1. NbWS₃Se (P3m1, trigonal), substitutional vanadium impurity at the Nb site, 1 in 4: PBE+D3(BJ) density of states within about 0.4 eV of the Fermi level 0.344 states/eV per atom, spin polarisation near the Fermi level -5.62 %, net spin moment of the cell 1.961 μB, largest spin moment on one atom 0.751 μB
2. L12 TiRh₃: PBEsol density of states within about 0.4 eV of the Fermi level 0.840 states/eV per atom
3. TiAl (titanium aluminide) (P6̄m2, hexagonal), neutral N interstitial defect (Nᵢ), 36-atom cell: PBE density of states within about 0.4 eV of the Fermi level 0.994 states/eV per atom
4. Ge₂Si₃C₃Sn₂ (P3m1, trigonal), substitutional Al impurity at the Ge site (Al_Ge) (4-fold site), 16.7% Al: WC density of states within about 0.4 eV of the Fermi level 0.116 states/eV per atom
5. RuCo₅Al₆ (P4/mmm, tetragonal), neutral O interstitial defect (Oᵢ), 24-atom cell: PBE density of states within about 0.4 eV of the Fermi level 0.456 states/eV per atom
6. Pt₂Pd₂Al₃Zn (Fmm2, orthorhombic): PBE density of states within about 0.4 eV of the Fermi level 0.370 states/eV per atom
7. RuIr₂VO₈ (Cmm2, orthorhombic), neutral vacancy on the O sublattice (v_O) (site 3 of 4), 24-atom cell: r2SCAN density of states within about 0.4 eV of the Fermi level 0.443 states/eV per atom, spin polarisation near the Fermi level 11.35 %, net spin moment of the cell 3.542 μB, largest spin moment on one atom 0.896 μB
8. GeSi2C2Sn (P3m1), neutral Si-on-Sn antisite (site 2 of 2), 36-atom cell: r2SCAN+SOC density of states within about 0.4 eV of the Fermi level 0.101 states/eV per atom
9. full-Heusler Co₂FeAl, substitutional Ga impurity at the Fe site (Ga_Fe), 1 in 8: PBEsol density of states within about 0.4 eV of the Fermi level 0.450 states/eV per atom, net spin moment of the cell 34.87 μB, largest spin moment on one atom 2.707 μB
10. PtPdNi2Si4 (Pm), Co substituting for Pt, 1 in 4: PBE density of states within about 0.4 eV of the Fermi level 0.298 states/eV per atom
11. Zr₃Ta₂C₅ (C2/m, monoclinic): r2SCAN density of states within about 0.4 eV of the Fermi level 0.257 states/eV per atom
12. NbS (niobium monosulfide) (P6̄m2, hexagonal): SCAN density of states within about 0.4 eV of the Fermi level 0.576 states/eV per atom
13. NbVGa6 (C2/m), neutral Ga vacancy (next to 8 Ga, 3 Nb and 1 V), 24-atom cell: LDA density of states within about 0.4 eV of the Fermi level 0.408 states/eV per atom
14. milotaite (PdSbSe), neutral N interstitial defect (Nᵢ), 24-atom cell: r2SCAN density of states within about 0.4 eV of the Fermi level 0.395 states/eV per atom
15. HfZr₃Nb₂C₃N₃ (Pm, monoclinic): PBE density of states within about 0.4 eV of the Fermi level 0.278 states/eV per atom, energy of mixing from Hf4Nb2C3N3 and Zr4Nb2C3N3 in the Pm structure 2.529 meV/atom
16. MgCu2-type BaRh₂: rev-vdW-DF2 density of states within about 0.4 eV of the Fermi level 1.502 states/eV per atom
17. Pd₆Si₂Ge (P6̄, hexagonal): AM05 density of states within about 0.4 eV of the Fermi level 0.213 states/eV per atom, energy of mixing from Pd2Si and Pd2Ge in the P31m structure -14.19 meV/atom
18. Nb₃SnS₈ (Imm2, orthorhombic), neutral vacancy on the S sublattice (V_S) (site 3 of 4), 24-atom cell: PBE density of states within about 0.4 eV of the Fermi level 0.413 states/eV per atom
19. Ti4TaNbMoAl9 (Pmmm): PBE density of states within about 0.4 eV of the Fermi level 0.611 states/eV per atom
20. HfTiN2 (P4/mmm), neutral Ti-on-Hf antisite, 32-atom cell: LDA density of states within about 0.4 eV of the Fermi level 0.382 states/eV per atom
21. Cs (Im-3m): PBEsol density of states within about 0.4 eV of the Fermi level 1.183 states/eV per atom, shear modulus (Hill average) 0.72 GPa, Young's modulus (Hill average) 1.95 GPa, elastic constant C11 2.36 GPa, elastic constant C12 1.97 GPa, elastic constant C44 1.59 GPa [experimental value: shear modulus 0.65 GPa (bcc), Young's modulus 1.69 GPa (bcc), C11 2.47 GPa (bcc), C12 2.06 GPa (cubic, single crystal, 78 K), C44 1.48 GPa (bcc, single crystal, 78 K)]
22. GeIn₂Te₄, substitutional As impurity at the Te site (As_Te) (3-fold site) in a sheet, 1 in 16: PBEsol density of states within about 0.4 eV of the Fermi level 0.319 states/eV per atom
23. Mn2CoNi (Pmmm): r2SCAN density of states within about 0.4 eV of the Fermi level 1.385 states/eV per atom
24. Ni₅Te₈ (P3̄m1, trigonal), substitutional I impurity at the Te site (I_Te) (3-fold site), 12.5% I: PBE density of states within about 0.4 eV of the Fermi level 0.629 states/eV per atom